{"formula": "hydroxylated α-cristobalite SiO2(101) (single silanols, 4.9 OH/nm²)", "case": "band of the torsion of OH bonded to Si (one mode per cell) at the reacting site before the step Hf-O-H* + HfCl4 → Hf-O-HfCl3* + HCl (earlier: HfCl4 binds at O-H and loses Cl as HCl, then H2O replaces the grafted group's Cl with OH, releasing HCl (three times)), 1.6 nm² cell", "xc": "rev-vdW-DF2", "remark": "not checked against measurements", "infrared intensity per cell for polarization perpendicular to the surface [km/mol]": 18}